{"compound": "ordered Mg0.5Cd0.5Ag", "space_group": "Fm-3m, no. 225", "method": "DFT-r2SCAN", "unscreened plasma frequency ωp from the r²SCAN functional [eV]": 8.75, "ρ(300 K) for 8 nm × 8 nm wire from r2SCAN [uOhm cm]": 14.8, "electrical resistivity due to phonon scattering at 77 K, calculated with Ziman's formula and the r2SCAN functional [uOhm cm]": 0.93, "phonon-limited (1/ρ)(dρ/dT) at T = 300 K from r2SCAN [% per K]": 0.35, "τ_Drude (300 K, r2SCAN) [fs]": 14.3, "resistivity ratio of the least conductive to the most conductive direction at the r2SCAN level": 1}
{"compound": "Ga8Au", "space_group": "R-3m, no. 166", "method": "r2SCAN, from the optical spectrum", "Drude plasma frequency [eV]": 9.20}